Computed values

formula & symmetry & method & volume [Å3/atom] \\
\hline
HfSn3O8 & P3m1 & PBE & 29.7 \\